Calculated properties

| Compound | Space group | Case | Method | Remark | Result |
|---|---|---|---|---|---|
| Sc4Pt2CuZn | - | (11-20) film, about 9 Å thick ({110} on the underlying cubic axes), with Fe for the outermost Cu | HSE12s | - | density of states N(E) averaged over approximately EF ± 0.2 eV 0.734 states/eV per atom |
| AuAl8 | I4/mmm | (001) surface, 8.0 Å film | WC | - | density of states N(E) averaged over approximately EF ± 0.2 eV 0.458 states/eV per atom |
| trigonal Mo₂Ta₂CN | No. 164 | - | HSE03+SOC | - | density of states N(E) averaged over approximately EF ± 0.2 eV 0.480 states/eV per atom |
| tetragonal Ru₂MnTa₃ | No. 123 | (110) facet, 8.6 Å film | HSE06 | - | density of states N(E) averaged over approximately EF ± 0.2 eV 0.506 states/eV per atom |
| hexagonal InNi₂Mg | No. 194 | (101̄0) facet, 3.7 Å film | LDA | - | density of states N(E) averaged over approximately EF ± 0.2 eV 0.863 states/eV per atom |
| Ti5Ta | P-62m | (10-10) surface, 13.0 Å film | PBEsol | - | density of states N(E) averaged over approximately EF ± 0.2 eV 1.567 states/eV per atom |
| rhombohedral Ni₃Pd₂ | No. 166 | (101̄1) facet, 4.5 Å film | r²SCAN+rVV10 | - | density of states N(E) averaged over approximately EF ± 0.2 eV 1.166 states/eV per atom; spin polarization P close to the Fermi level -61.06 %; maximum spin magnetic moment on a single atom 0.993 μ_B |
| trigonal Ga₂Rh₃Mn | No. 164 | - | HSE06 | - | density of states N(E) averaged over approximately EF ± 0.2 eV 0.155 states/eV per atom; spin polarization P close to the Fermi level -10.32 %; maximum spin magnetic moment on a single atom 4.223 μ_B |
| FeCoNi3 | I4mm | (100) surface, 7.4 Å film | r2SCAN | - | density of states N(E) averaged over approximately EF ± 0.2 eV 0.866 states/eV per atom; spin polarization P close to the Fermi level -63.62 %; maximum spin magnetic moment on a single atom 3.126 μ_B |
| monoclinic Ge₂SbTe₄ | No. 12 | (110) facet, 11.6 Å film | HSEsol | - | density of states N(E) averaged over approximately EF ± 0.2 eV 0.233 states/eV per atom |
| rhombohedral Hf₃S₂SeTe₃ | No. 146 | 2D sheet, 4 layers | rev-vdW-DF2 | - | density of states N(E) averaged over approximately EF ± 0.2 eV 0.200 states/eV per atom |
| monoclinic Cu₄Y₃Si₂ | No. 12 | (110) facet, 7.6 Å film | PBEsol | - | density of states N(E) averaged over approximately EF ± 0.2 eV 0.633 states/eV per atom |
| tetragonal CrCuSrAs₂ | No. 119 | - | HSE06 | - | density of states N(E) averaged over approximately EF ± 0.2 eV 0.279 states/eV per atom; spin polarization P close to the Fermi level 98.81 %; maximum spin magnetic moment on a single atom 3.417 μ_B |
| cubic CoIrSc₂ | No. 225 | (110) facet, 4.4 Å film | HISS | - | density of states N(E) averaged over approximately EF ± 0.2 eV 0.539 states/eV per atom; spin polarization P close to the Fermi level 8.04 %; maximum spin magnetic moment on a single atom 1.858 μ_B |
| monoclinic V₂AlTiC₄ | No. 12 | (010) facet, 4.4 Å film | r2SCAN | doubtful: the cells may differ in a second way, such as a distortion that only some of them made, so their differences needn't come from the stated change | density of states N(E) averaged over approximately EF ± 0.2 eV 0.271 states/eV per atom |
| monoclinic MnRhSe₄ | No. 10 | 2D sheet, 1 layer | MS0 | - | density of states N(E) averaged over approximately EF ± 0.2 eV 0.426 states/eV per atom; spin polarization P close to the Fermi level 6.64 %; maximum spin magnetic moment on a single atom 3.058 μ_B |
| tetragonal Zn₅AgSc₄ | No. 123 | - | HSE06 | - | density of states N(E) averaged over approximately EF ± 0.2 eV 0.432 states/eV per atom |
| hexagonal AuYSi | No. 186 | (112̄0) facet, 6.4 Å film | PBEsol | doubtful | density of states N(E) averaged over approximately EF ± 0.2 eV 0.569 states/eV per atom |
| monoclinic GaAu₂Mg₃Ca₂ | No. 8 | (010) facet, 4.4 Å film | PBEsol | doubtful | density of states N(E) averaged over approximately EF ± 0.2 eV 0.755 states/eV per atom |
| Zr10Ga6N | P-31m | (11-20) surface, 8.1 Å film | BEEF-vdW | - | density of states N(E) averaged over approximately EF ± 0.2 eV 1.084 states/eV per atom |
| ZrTa3Ga2 | Fmm2 | - | HSE06 | - | density of states N(E) averaged over approximately EF ± 0.2 eV 0.415 states/eV per atom |
| orthorhombic InTa₂Se₂S₂ | No. 44 | - | PBEsol | - | density of states N(E) averaged over approximately EF ± 0.2 eV 0.384 states/eV per atom; polycrystalline shear modulus in the Voigt-Reuss-Hill approximation 30.80 GPa; Hill-averaged Young's modulus 76.76 GPa; ν (Hill average) 0.246; longitudinal sound speed in the polycrystalline material 3.496 km/s; transverse elastic wave velocity in the polycrystal 2.028 km/s |
| Hf2Ti4In3 | C2/m | (100) surface, 6.9 Å film | HSEsol | - | density of states N(E) averaged over approximately EF ± 0.2 eV 0.568 states/eV per atom |
| MoCo2Al | Fm-3m | (110) surface, 4.1 Å film | PBEsol+SOC | doubtful | density of states N(E) averaged over approximately EF ± 0.2 eV 1.106 states/eV per atom |